Computed values

We ran HSE06 hybrid DFT on tetragonal Nb4MnCrB4 (space group P4/m) and found that its lowest zone-center optical phonon frequency (negative if imaginary) is 158.5 1/cm.
When HfMo7 (space group P4/mmm) is calculated with SCAN, the D(E) averaged from about 0.2 eV below to about 0.2 eV above E_F is 0.499 states/eV per atom.
We ran r2SCANh on trigonal AgGaP2Se6 (space group P-31c) (-1% biaxial strain parallel to (0001)) and found that its computed min. direct gap is 1.611 eV. When unstrained AgGaP2Se6 (α, orthorhombic, Pbca) is measured, the band gap is 2.6 eV.
We ran DFT (PBEsol) on tetragonal Ti3Ru2Cu (space group P4/mmm) and found that its D(E) averaged from about 0.2 eV below to about 0.2 eV above E_F is 0.714 states/eV per atom.
When orthorhombic Au12Pb3Sb (space group Fmm2) is calculated with SevenNet-l3i5 (machine-learned potential), the lowest zone-center optical phonon frequency (negative if imaginary) is 16.85 1/cm.
We ran HSE06 hybrid DFT on Ta4Os (space group I4/m) and found that its bulk modulus B_0 is 246 GPa.
When cubic MgSe (magnesium selenide) (space group I-43m) is calculated with r2SCAN meta-GGA, the computed energy band gap is 3.30 eV. Measurements on MgSe (zinc blende, F-43m) find a band gap of 4.05 eV (300 K).
We ran r2SCAN meta-GGA on cubic Rb3SbBr6 (space group Fm-3m) (at 6 GPa) and found that its a-axis length is 11.10 angstrom, its mass density is 4.161 g cm⁻³, its mean NN distance is 2.941 angstrom, its d_min(Br–first shell) is 2.667 angstrom, its longest Br bond length in the first coordination shell is 2.667 angstrom and its ΔV/V is -20.35 %.
When tetragonal Tl2TaSCl5 (space group I4mm) is calculated with HSE06 hybrid DFT, the atomic volume is 28.7 Å3/atom.
When monoclinic IrPt5 (space group C2/m) (at 16 GPa) is calculated with DFT-LDA, the D(E) averaged from about 0.2 eV below to about 0.2 eV above E_F is 1.489 states/eV per atom.
When TiCrN (space group P4/nmm) is calculated with r2SCAN meta-GGA, the a-axis length is 2.950 angstrom, the c lattice constant is 7.089 angstrom, the mass density is 6.131 g cm⁻³ and the mean NN distance is 2.011 angstrom.
We ran rev-vdW-DF2 on tetragonal NaPb2F5 (space group I4/mmm) and found that its atomic volume is 17.4 Å3/atom.